Computed values

1. rhombohedral CsPuBr6 [R-3m, No. 166]: r2SCAN+rVV10 electron effective mass mn* (density of states) 5.9 m_0, 300 K effective density of conduction-band states NC 3.6e+20 cm⁻³, spacing of the two lowest conduction bands in the spin channel of the CBM 0.22 eV, mh 1.3 m_0, valence band DOS mass 1.3 m_0, VB effective density of states at room temperature 3.6e+19 cm⁻³
2. rhombohedral Y3Mn2Sb3O14 [R-3m, No. 166]: r2SCAN+U electron effective mass mn* (density of states) 0.26 m_0, 300 K effective density of conduction-band states NC 3.4e+18 cm⁻³, spacing of the two lowest conduction bands in the spin channel of the CBM 2.02 eV, exchange splitting between the conduction band minima of the two spin channels 0.11 eV, mh 11 m_0, valence band DOS mass 13 m_0
3. tetragonal SrTiO3 [I4/mcm, No. 140]: r2SCAN meta-GGA electron effective mass mn* (density of states) 2.3 m_0, 300 K effective density of conduction-band states NC 8.8e+19 cm⁻³, spacing of the two lowest CBs 0.00 eV, mh 1.8 m_0, valence band DOS mass 5.4 m_0, VB effective density of states at room temperature 3.1e+20 cm⁻³
4. orthorhombic YCrGeO5 [Pbam, No. 55]: r2SCAN+U electron effective mass mn* (density of states) 1.5 m_0, 300 K effective density of conduction-band states NC 4.5e+19 cm⁻³, spacing of the two lowest conduction bands in the spin channel of the CBM 0.02 eV, mh 10 m_0, valence band DOS mass 11 m_0, VB effective density of states at room temperature 8.7e+20 cm⁻³
5. monoclinic Pb2YTaO6 [C2/m, No. 12]: r2SCAN meta-GGA electron effective mass mn* (density of states) 0.37 m_0, 300 K effective density of conduction-band states NC 5.7e+18 cm⁻³, spacing of the two lowest CBs 1.31 eV, mh 0.92 m_0, valence band DOS mass 1.4 m_0, VB effective density of states at room temperature 4.1e+19 cm⁻³
6. monoclinic Cu(BF4)2 [C2/m, No. 12]: r2SCAN+rVV10 electron effective mass mn* (density of states) 36 m_0, 300 K effective density of conduction-band states NC 5.3e+21 cm⁻³, exchange splitting between the conduction band minima of the two spin channels 4.98 eV, mh 34 m_0, valence band DOS mass 20 m_0, VB effective density of states at room temperature 2.3e+21 cm⁻³
7. orthorhombic ZrSn3F10 [Cmcm, No. 63]: r2SCAN meta-GGA electron effective mass mn* (density of states) 2.6 m_0, 300 K effective density of conduction-band states NC 1e+20 cm⁻³, spacing of the two lowest CBs 0.23 eV, mh 9.9 m_0, valence band DOS mass 10 m_0, VB effective density of states at room temperature 7.9e+20 cm⁻³
8. ThTi2O6 [C2/c]: r2SCAN meta-GGA electron effective mass mn* (density of states) 8.5 m_0, 300 K effective density of conduction-band states NC 6.2e+20 cm⁻³, spacing of the two lowest CBs 0.00 eV, mh 3.9 m_0, valence band DOS mass 7.3 m_0, VB effective density of states at room temperature 5e+20 cm⁻³
9. tetragonal Hf2ON2 [I4/mmm, No. 139]: r2SCAN meta-GGA electron effective mass mn* (density of states) 1.1 m_0, 300 K effective density of conduction-band states NC 2.7e+19 cm⁻³, spacing of the two lowest CBs 0.76 eV, mh 0.64 m_0, valence band DOS mass 5.2 m_0, VB effective density of states at room temperature 2.9e+20 cm⁻³
10. monoclinic Cs2Rb2P2O7 [C2/m, No. 12]: r2SCAN meta-GGA electron effective mass mn* (density of states) 0.44 m_0, 300 K effective density of conduction-band states NC 7.4e+18 cm⁻³, spacing of the two lowest CBs 0.99 eV, mh 12 m_0, valence band DOS mass 12 m_0, VB effective density of states at room temperature 1.1e+21 cm⁻³
11. FrLiNd2O4 [Cmcm]: r2SCAN meta-GGA electron effective mass mn* (density of states) 0.74 m_0, 300 K effective density of conduction-band states NC 1.6e+19 cm⁻³, spacing of the two lowest CBs 0.23 eV, mh 5.1 m_0, valence band DOS mass 6.7 m_0, VB effective density of states at room temperature 4.4e+20 cm⁻³
12. CsCrV2O7 [P2/c]: r2SCAN+U electron effective mass mn* (density of states) 8.9 m_0, 300 K effective density of conduction-band states NC 6.7e+20 cm⁻³, spacing of the two lowest conduction bands in the spin channel of the CBM 0.00 eV, exchange splitting between the conduction band minima of the two spin channels 0.00 eV, mh 13 m_0, valence band DOS mass 15 m_0